First-principles data

When paraelectric SbSI is calculated with r2SCAN, of the electrons alone, the optical anisotropy Δn is 0.953 and the optical refractive index is 3.009. In the lab, SbSI (phase not stated) shows a refractive index of 3.8 (greatest principal value).
When cubic Ti<sub>2</sub>TaSb (Fm-3m) is calculated with DFT (r2SCAN), the enthalpy of formation is -0.2 eV/atom.
We ran isotropic Eliashberg theory in PBEsol on B32 LiZn and found that its superconducting critical temperature T<sub>c</sub> from the isotropic Eliashberg equations is 0.4 K.
We ran DFT (r2SCAN) on monoclinic ordered SrCd<sub>0.5</sub>Zn<sub>1.5</sub>P<sub>2</sub> (Pm) and found that its net magnetic moment μ is 0.0 Bohr magnetons per atom.
When triclinic Ni<sub>11</sub>P<sub>5</sub> (P1) is calculated with PET-OMAD, quasi-harmonic to first order (on a structure that the potential relaxed and DFT didn't), the α<sub>L</sub> (directional avg., 300 K, ML potential) is 9.6 ppm/°C, the mean α<sub>L</sub> (ML potential, 300–1000 K) is 10.4 ppm/°C and the average Grüneisen parameter at 300 K from a machine-learning potential is 1.60.
We ran a learned potential, Reuss's bound at 300 K, on a structure that the potential relaxed and DFT didn't on orthorhombic ScZr<sub>2</sub>Sn (Cmcm) and found that its K<sub>R</sub> (300 K, MLIP) is 95.8 GPa.
When tetragonal Cs<sub>2</sub>CdF<sub>4</sub> (I4/mmm) is calculated with DFT (r2SCAN), the net magnetic moment μ is 0.0 Bohr magnetons per atom.
We ran DFT (r2SCAN) on MgTiH4 (R-3m) and found that its ω<sub>p</sub>,min over all directions is 0.98 eV, its highest Drude plasma frequency along any direction is 4.53 eV, its rms Fermi velocity is 4.73 10⁵ m/s, its resistivity scaling figure of merit ρ<sub>0</sub> × λ is 17.2 10⁻¹⁶ Ω m², its minimum ρλ over the transport axes is 11.7 10⁻¹⁶ Ω m² and its ρλ along the worst axis is 261.0 10⁻¹⁶ Ω m².
We ran DFT (r2SCAN) on monoclinic Li<sub>2</sub>YSbS<sub>4</sub> (C2) and found that its enthalpy of formation is -1.4 eV/atom.
We ran DFT-PBEsol on tetragonal Zr<sub>2</sub>CuSb<sub>3</sub> (P-4m2) and found that its ρ<sub>el</sub>-ph (T = 300 K, lowest-resistivity direction) is 32.71 μΩ·cm, its ratio of the largest to the smallest principal resistivity is 4.06, its phonon contribution to the electrical resistivity at 77 K (Ziman formula) is 7.88 μΩ·cm, its phonon-limited TCR at 300 K is 0.35 % per K, its Drude transport lifetime τ<sub>tr</sub> at T = 300 K is 9.2 fs and its Drude plasma frequency ω<sub>p</sub> from PBEsol is 3.49 eV.
When tetragonal ordered Na<sub>0.5</sub>Li<sub>0.5</sub>MgAs (P4/nmm) is calculated with DD-r2SCANH with spin-orbit coupling, the bandgap difference (lowest direct − fundamental, DD-r2SCANH) is 0.09 eV.
We ran DFT (r2SCAN) on cubic Sc<sub>2</sub>OsIr (Fm-3m) and found that its density is 11.92 g cm⁻³, its decomposition energy ΔE<sub>d</sub> (compound minus competing phases) is 15 meV/atom, its cohesive energy per atom is 6.60 eV/atom and its N(E<sub>F</sub>) is 0.47 per eV per atom.
We ran r2SCAN+rVV10 on rhombohedral Hg<sub>3</sub>ZrTe<sub>2</sub>Br<sub>6</sub> (R-3m) and found that its theoretical electronic band gap is 2.6 eV.
We ran DFT (r2SCAN) on monoclinic Rb<sub>2</sub>K(TeO<sub>3</sub>)F (Cm) and found that its enthalpy of formation is -1.9 eV/atom.
We ran r2SCAN+rVV10 on AgAsSe2 (R-3m) and found that its enthalpy of formation is -0.1 eV/atom. When AgAsSe2 (phase not stated) is measured, the formation enthalpy is -54.4 kJ/mol (298 K, EMF).
We ran DFT (r2SCAN) on LaBiAl2O6 (R3) and found that its decomposition energy ΔE<sub>d</sub> (compound minus competing phases) is 34 meV/atom.
We ran PBEsol, at 300 K with vibrations on monoclinic NbP<sub>2</sub> (C2/m) and found that its PBEsol volume at 300 K including vibrational effects is 15.72 Å^3/atom.
When RbK2PdF5 (Pnma) is calculated with hybrid DFT (HSE06), the theoretical lowest direct bandgap is 3.82 eV.
We ran DFT (r2SCAN) on trigonal Ca<sub>2</sub>PdC<sub>3</sub> (P-3m1) and found that its highest Γ-point phonon frequency without LO–TO splitting is 1453 cm-1, its lowest optical phonon frequency is 33 cm-1 and its RMS phonon frequency is 699 cm-1.
We ran hybrid DFT (HSE06) on cubic Li<sub>2</sub>TlSb (Fm-3m) and found that its optical permittivity ε<sub>opt</sub> is 41.44, its min ω<sub>opt</sub>(Γ) is 51 cm-1 and its highest zone-centre phonon wavenumber with the longitudinal-optical (LO) correction is 239 cm-1.
We ran r2SCAN+rVV10 on Ba2NbO4 (I4/mmm) and found that its density is 6.43 g cm⁻³, its decomposition energy ΔE<sub>d</sub> (compound minus competing phases) is 3 meV/atom, its cohesive energy per atom is 6.32 eV/atom and its N(E<sub>F</sub>) is 0.29 per eV per atom.
When monoclinic Ca<sub>3</sub>Be<sub>2</sub>As<sub>4</sub> (C2/m) (temperature: 300) is calculated with Boltzmann equation in PET-MAD, on a structure that the potential relaxed and DFT didn't, the proportion of lattice thermal conductivity due to interband phonon tunnelling at 300 K (Boltzmann transport, machine-learned interatomic potential) is 6 %, the MLIP-BTE ratio of four-phonon to total scattering for heat-conducting modes at T = 300 K is 10 % and the phonon mean free path at 50% cumulative lattice thermal conductivity at 300 K (BTE, machine-learning potential) is 13.6 nm.
When trigonal Na<sub>2</sub>Sr<sub>2</sub>N (P-3m1) (wavelength: 633, thickness: 10) is calculated with r2SCAN+rVV10, for the best-conducting or the mean polarisation, the lowest plasmon energy ħω_p (highest-conductivity or averaged polarization) is 2.48 eV and the interband onset energy (interband ε₂ = 1, best-conducting or average polarisation) is 1.46 eV.
When cubic LaYb<sub>3</sub>Pd<sub>4</sub> (Im-3m) is calculated with DFT (r2SCAN), the enthalpy of formation is -0.8 eV/atom.